DFT results

Si_Nb (q = 0) in tetragonal NbWGeSi3 in P4mm (cell size N_atoms = 24) was studied in AM05, where its electronic DOS in a window of about ±0.4 eV centered on the Fermi energy equals 0.326 states/eV per atom.
Within PBEsol, Pb_Sb in cubic Hf6InSb in Pm-3 (1 in every 4 substituted) is found to have an electronic DOS in a window of about ±0.4 eV centered on the Fermi energy of 1.055 states/eV per atom.
Within r2SCAN, rhombohedral In3GaPSb3 in R3m is found to have an electronic DOS in a window of about ±0.4 eV centered on the Fermi energy of 0.047 states/eV per atom.
Mn_Ta (6-fold site) in monoclinic Zr2Ta4C5Si in Pm (1 in every 8 substituted) was studied in LDA, where its electronic DOS in a window of about ±0.4 eV centered on the Fermi energy equals 0.373 states/eV per atom, its spin polarization near the Fermi level equals 7.45 %, its net magnetic moment of the simulation cell (spin only) equals 2.796 Bohr magnetons and its maximum spin magnetic moment on a single atom equals 2.775 Bohr magnetons.
Within HSE06, Li substituting for Co in Co2AlSi2 in P-3m1 (1 in 12) is found to have an electronic DOS in a window of about ±0.4 eV centered on the Fermi energy of 0.195 states/eV per atom.
orthorhombic Fe2CoSn3 in Cmmm was studied in r2SCAN, where its electronic DOS in a window of about ±0.4 eV centered on the Fermi energy equals 0.617 states/eV per atom, its spin polarization near the Fermi level equals -32.13 % and its maximum spin magnetic moment on a single atom equals 2.694 Bohr magnetons.
Ni_Bi (q = 0) in monoclinic NiPtBi2O8 in P2/m (cell size N_atoms = 24) was studied in PBEsol, where its electronic DOS in a window of about ±0.4 eV centered on the Fermi energy equals 0.572 states/eV per atom, its spin polarization near the Fermi level equals -15.93 %, its net magnetic moment of the simulation cell (spin only) equals 3.192 Bohr magnetons and its maximum spin magnetic moment on a single atom equals 1.035 Bohr magnetons.
Au substituting for Mg in Mg2VO4 in Fd-3m (1 in 8) was studied in HSE06, where its electronic DOS in a window of about ±0.4 eV centered on the Fermi energy equals 0.001 states/eV per atom, its net magnetic moment of the simulation cell (spin only) equals 3 Bohr magnetons and its maximum spin magnetic moment on a single atom equals 0.762 Bohr magnetons.
A neutral Y-on-Zn antisite in Y2FeZnC in P4/mmm (30-atom cell) was studied in GAM, where its electronic DOS in a window of about ±0.4 eV centered on the Fermi energy equals 0.689 states/eV per atom, its spin polarization near the Fermi level equals -15.59 % and its maximum spin magnetic moment on a single atom equals 1.058 Bohr magnetons.
V_Rh (q = 0) in tetragonal TiRh4Al3 in P4/mmm (cell size N_atoms = 32) was studied in r²SCAN+rVV10, where its electronic DOS in a window of about ±0.4 eV centered on the Fermi energy equals 0.376 states/eV per atom.
Within PBEsol, V_Sr (q = 0) in tetragonal SrMg2PtGe in I4mm (cell size N_atoms = 25) is found to have an electronic DOS in a window of about ±0.4 eV centered on the Fermi energy of 0.497 states/eV per atom.
Cd_Au in tetragonal La2Ni4AuSb3 in P-4m2 (1 in every 4 substituted) was studied in HSE06, where its electronic DOS in a window of about ±0.4 eV centered on the Fermi energy equals 0.353 states/eV per atom.
Nb_Ti (q = 0) (site 2 of 2) in rhombohedral Zr2Ti2NbN5 in R3m (cell size N_atoms = 40) was studied in PBEsol (remark: doubtful: the cell isn't fully relaxed), where its electronic DOS in a window of about ±0.4 eV centered on the Fermi energy equals 0.390 states/eV per atom.
Within HISS, orthorhombic La4RhAg3 in Pmm2 is found to have an electronic DOS in a window of about ±0.4 eV centered on the Fermi energy of 0.672 states/eV per atom.
orthorhombic Mo4MnB2Si in Fmmm was studied in HSE06 (remark: not the ground state), where its electronic DOS in a window of about ±0.4 eV centered on the Fermi energy equals 0.389 states/eV per atom, its spin polarization near the Fermi level equals 23.36 % and its maximum spin magnetic moment on a single atom equals 3.333 Bohr magnetons.
Ru_Nb in hexagonal Nb3S4 in P63/m (1 in every 12 substituted) was studied in GFN1-xTB (tight binding), where its electronic DOS in a window of about ±0.4 eV centered on the Fermi energy equals 0.820 states/eV per atom.
tetragonal MgLaPdSi2 in I-4m2 was studied in HSE06, where its electronic DOS in a window of about ±0.4 eV centered on the Fermi energy equals 0.211 states/eV per atom.
Nb_Hf (q = 0) (site 5 of 5) in monoclinic TiHf5NbC7 in Cm (cell size N_atoms = 42) was studied in HSE06, where its electronic DOS in a window of about ±0.4 eV centered on the Fermi energy equals 0.154 states/eV per atom.
Within r2SCAN, Ir_Ge in hexagonal Ti5Ge3 in P63/mcm (1 in every 12 substituted) is found to have an electronic DOS in a window of about ±0.4 eV centered on the Fermi energy of 0.743 states/eV per atom.
Within HISS, Mo_Ta in trigonal TiTaW in P3m1 (1 in every 9 substituted) is found to have an electronic DOS in a window of about ±0.4 eV centered on the Fermi energy of 0.672 states/eV per atom.
V_Al (q = 0) in hexagonal Hf2IrAl3 in P63/mmc (cell size N_atoms = 36) was studied in r2SCAN, where its electronic DOS in a window of about ±0.4 eV centered on the Fermi energy equals 0.740 states/eV per atom.
monoclinic Ti5Hf2C2N5 in C2/m was studied in r²SCAN+SOC, where its electronic DOS in a window of about ±0.4 eV centered on the Fermi energy equals 0.324 states/eV per atom.
Within N12, hexagonal GeSi2C2Sn in P63mc (remark: doubtful) is found to have an electronic DOS in a window of about ±0.4 eV centered on the Fermi energy of 0.126 states/eV per atom.
Within r²SCAN+rVV10, Ag_Pd in tetragonal CaPd4Ge2 in P42/mnm (1 in every 16 substituted) is found to have an electronic DOS in a window of about ±0.4 eV centered on the Fermi energy of 0.436 states/eV per atom.